1. Ta2NbV2N5 (P3m1), vanadium-site molybdenum (site 1 of 2), substitution level 1/8: DFT (PBEsol) density of states within about 0.4 eV of the Fermi energy 0.125 states/eV per atom
2. Ta5W6Mo (Immm): r2SCAN+rVV10 density of states within about 0.4 eV of the Fermi energy 0.584 states/eV per atom
3. URh2Ge2 (P4/nmm): DFT (PBEsol) (remark: not the ground state) lattice parameter a 4.129 Å, c-axis length 10.01 Å, theoretical density 11.47 g/cc, avg. NN distance rNN 2.555 Å, smallest interatomic separation 2.372 Å
4. (001) Ca2WO5 surface (C2), 5.4 Å slab: r2SCAN meta-GGA conduction band minimum below the vacuum level 1.77 eV
5. (10-11) Ta6Zn7 surface (R-3m), 4.3 Å slab: HSE06 hybrid DFT calculated band gap Eg 0.00 eV
6. (100) BaRhPtIn2 surface (P4/nmm), 7.0 Å slab: optB88-vdW workfunction 3.36 eV
7. Ba3VO5 (I4/mcm), barium-site lanthanum (10-fold site), substitution level 1/12: SCAN+rVV10 calculated largest spacing between adjacent energy levels near the Fermi level 2.048 eV, calculated E_LUMO − E_HOMO 0.000 eV
8. (001) Sc2Zr2N3 surface (C2/m), 16.3 Å slab: r2SCAN meta-GGA workfunction 3.48 eV
9. (100) V5Ir surface (Cmmm), 6.4 Å slab: r2SCAN+rVV10 surface energy γ 3.26 J m⁻²
10. TaGeTe4 (Cmc2_1): r2SCAN meta-GGA density of states within about 0.4 eV of the Fermi energy 0.375 states/eV per atom
11. Cs2BeO2 (C2/m), neutral interstitial hydrogen, periodic cell with 30 atoms: DD-r2SCANH (remark: doubtful: the moment doesn't fit the electron count, so bands are partly filled on this k-mesh) calculated largest spacing between adjacent energy levels near the Fermi level 3.855 eV, calculated E_LUMO − E_HOMO 0.000 eV, total spin magnetic moment of the cell 0.750 Bohr magnetons, highest spin moment of any atom 0.044 Bohr magnetons
12. BaCu3O4 (Cmmm), barium-site sodium, substitution level 1/4: DFT (PBEsol) lattice parameter a 5.450 Å, b 10.90 Å, c-axis length 3.853 Å, ⟨d⟩ from the doped site to its 8 NNs 2.758 Å, per-atom volume change ΔV/V0 -2.784 %
13. Ag3PSe4 (Pmn2_1), phosphorus-site iron, substitution level 1/4: DFT (PBEsol) total spin magnetic moment of the cell 3 Bohr magnetons, highest spin moment of any atom 2.351 Bohr magnetons
14. Ga8P2As3Sb3 (P3m1), neutral gallium vacancy (site 7 of 8), periodic cell with 48 atoms: r2SCAN meta-GGA calculated E_LUMO − E_HOMO 0.000 eV
15. TiMo2AlC2 MAX phase, molybdenum-site vanadium, x_V = 6.25%: OFR2 (remark: doubtful: the average over energy may be far from the value at the Fermi level itself, and can even change the other way) density of states within about 0.4 eV of the Fermi energy 0.450 states/eV per atom
16. Hf5Ti3C8 (P1), neutral carbon vacancy (site 7 of 8), periodic cell with 48 atoms: r2SCAN+SOC density of states within about 0.4 eV of the Fermi energy 0.168 states/eV per atom
17. (11-20) Nb2CN surface (P3m1), 7.7 Å slab: HSE06 hybrid DFT density of states within about 0.2 eV of the Fermi energy 0.334 states/eV per atom
18. RuBiAs (P21/c), (010) surface, 9.7 Å film: HSE06 hybrid DFT workfunction 4.46 eV
19. (110) Ag2GeTe3 surface (Cmc2_1), 13.2 Å slab: PET-OMat-S+D3(BJ) (machine-learned potential) surface energy γ 0.37 J m⁻²
20. Ga7P4As2Sb (R3m), Si substituting for Ga (site 3 of 7), 1 in 21: DFT (PBEsol) (remark: doubtful: it relaxed to a cell whose proportions differ from the given one's by over 8%) energy of substitution 1.35 eV
21. (11-20) Tl2GeF6 surface (P-3m1), 11.6 Å slab: HSE12 ionisation energy 8.65 eV
22. V2Pt3 (I4/mmm), platinum-site iridium (next to 8 Pt and 4 V), substitution level 1/15: DFT (PBEsol) energy of substitution 0.27 eV
23. Hf3ZrSb2As2 (P3m1), neutral hafnium antisite on the zirconium site, periodic cell with 32 atoms: HISS density of states within about 0.4 eV of the Fermi energy 0.219 states/eV per atom
24. (100) BaSr2RhO5 surface (Immm), 7.6 Å slab: optPBE-vdW density of states within about 0.2 eV of the Fermi energy 0.440 states/eV per atom, spin polarization P close to the Fermi level -83.10 %, highest spin moment of any atom 0.701 Bohr magnetons
25. TiSn2TaS8 (P2/m), 2D form, 2-layer stack: rVV10 (remark: doubtful: the cells may differ in a second way, such as a distortion that only some of them made, so their differences needn't come from the stated change) cleavage energy Ecl 0.38 J m⁻²
26. (110) LiTaCoAl surface (F-43m), 4.2 Å slab: TASK workfunction 2.98 eV
27. MgYSn2 (I-42m), neutral yttrium antisite on the magnesium site, 32-atom supercell, referenced to the pure elements: DFT-LDA (remark: doubtful: it includes the strain energy of another functional's geometry) ΔEf -0.85 eV
28. K2NiF4-type Sr2VO4, vanadium-site potassium, substitution level 1/5: DFT (PBEsol) density of states within about 0.4 eV of the Fermi energy 0.205 states/eV per atom, total spin magnetic moment of the cell 0.000 Bohr magnetons, highest spin moment of any atom 0.000 Bohr magnetons
29. AgGa2AsSe2 (I-4m2): DFT (PBEsol) Hill-averaged shear modulus GH 23.80 GPa, Young's modulus (Voigt–Reuss–Hill average) 63.34 GPa, c11 101.0 GPa, c12 30.99 GPa, c13 51.56 GPa, c33 91.20 GPa
30. (100) BaFe2Se4 surface (I4/m), 7.7 Å slab: r2SCAN meta-GGA net magnetic moment μ 0.86 Bohr magnetons per atom
31. ZrCoSi (P4/nmm): SG4 density of states within about 0.4 eV of the Fermi energy 0.732 states/eV per atom
32. TaNb3Mo (P-1): r2SCAN meta-GGA lattice parameter a 5.432 Å, b 5.441 Å, c-axis length 6.484 Å, theoretical density 10.54 g/cc, avg. NN distance rNN 2.774 Å, smallest interatomic separation 2.768 Å